Computed values

When MgTiNb2 (P4/nmm, tetragonal) is calculated with DFT-r2SCAN, the theoretical density is 5.61 g/cc, the E_compound − E_competing phases is 26 meV/atom, the cohesive energy is 4.79 eV per atom and the DOS(EF) is 1.09 per eV per atom.